Calculated properties

With r²SCAN, we obtain for Y$_{3}$BiS$_{2}$ in P$\bar{3}$m1, #164 a calculated E$_{gap}$ with SO coupling of 0.00 eV.
With r²SCAN, we obtain for PuMgBe2H8 in P-3 a calculated E$_{gap}$ with SO coupling of 0.00 eV.
With r²SCAN, we obtain for LaYPt$_{4}$Ge$_{4}$ in P4mm, #99 a calculated E$_{gap}$ with SO coupling of 0.00 eV.
With r2SCAN+rVV10, we obtain for Au1 Ge1 Sn1 Te3 in P2₁/m a calculated E$_{gap}$ with SO coupling of 0.00 eV.
With r²SCAN, we obtain for Rh$_{4}$PtZn$_{5}$ in P4/mmm, #123 a calculated E$_{gap}$ with SO coupling of 0.00 eV.
Calculations on Sr3Ac2N4 in C2/m with HSE06 yield a calculated E$_{gap}$ with SO coupling of 0.00 eV.
With r²SCAN, we obtain for Hf$_{2}$MnCo in P4/mmm, #123 a calculated E$_{gap}$ with SO coupling of 0.00 eV.
With r²SCAN, we obtain for LaRhHg in Cmcm a calculated E$_{gap}$ with SO coupling of 0.00 eV.
Calculations on Y$_{3}$Bi$_{2}$Sb in P$\bar{3}$m1, #164 with HSE06 yield a calculated E$_{gap}$ with SO coupling of 0.00 eV.
With r²SCAN, we obtain for IrZnGe in P4/nmm, #129 a calculated E$_{gap}$ with SO coupling of 0.00 eV.
With r²SCAN, we obtain for CoPt14Zn in Amm2 a calculated E$_{gap}$ with SO coupling of 0.00 eV.
With r²SCAN, we obtain for CaZrIr$_{2}$Al in I$\bar{4}$m2, #119 a calculated E$_{gap}$ with SO coupling of 0.00 eV.